Computed values

Calculations on a neutral Mo-on-Nb antisite (next to 4 Mo and 4 Nb) in Nb2VMo (F-43m) (32-atom cell) with PBEsol yield a DOS within ~0.4 eV of EF of 1.156 states/eV per atom.